Simulation summary

Within RPBE, interstitial O at the asymmetric 35.4° grain boundary (1 -4 1)/(-11 -4 5) (Σ27) in bcc Mo (site ranked 1 of 87 from the most stable by a learned potential, 0.79 solute atoms per nm²) (remark: not checked against measurements; the solute changed the boundary's structure) is found to have an impurity segregation energy from the most stable site in the molybdenum bulk (negative if the impurity is bound) of -2.56 eV.